First-principles data

| Compound | Symmetry | System | Functional | Remark | Maximum zone-center phonon frequency (no LO-TO splitting) [cm-1] |
|---|---|---|---|---|---|
| Sn4SSeTe2 | R-3m, no. 166 | under 1.5 GPa | DFT-PBEsol | without LO-TO splitting | 197 |
| Ba3Lu2O7 | I4/mmm, no. 139 | biaxially strained by +2% in the (110) plane | MACE-MPA-0 (machine-learned potential) | without LO-TO splitting | 495 |
| InGa2NAs2 | Imm2, no. 44 | - | DFT-PBEsol | without LO-TO splitting | 434 |
| ScPt2Si2 | C2/m, no. 12 | - | MACE-MPA-0 (machine-learned potential) | without LO-TO splitting | 428 |
| Zr3NbAl2C2 | P3m1 | - | PET-OMat-S (machine-learned potential) | without LO-TO splitting | 600 |
| Mg2SeTe | I-42d | at 3 GPa | DFT-PBEsol | without LO-TO splitting | 323 |
| MnCo | Pm-3m | +1.2% biaxial strain in the (110) plane | MEAM (force field) | without LO-TO splitting | 232 |
| Cs2CdCl2Br2 | I4/mmm, no. 139 | - | DFT (r2SCAN) | without LO-TO splitting | 208 |
| Hf2ZrTi3N6 | C2/m, no. 12 | under 6 GPa | DFT-PBEsol | without LO-TO splitting | 578 |
| GeSc4STe6 | P-3m1 | - | r2SCAN+rVV10 | without LO-TO splitting | 276 |
| LaScZn2 | Fm-3m | - | PET-OMAD-S (machine-learned potential) | without LO-TO splitting | 160 |
| AgZnVO4 | I-4, no. 82 | - | SevenNet-0 (machine-learned potential) | without LO-TO splitting | 800 |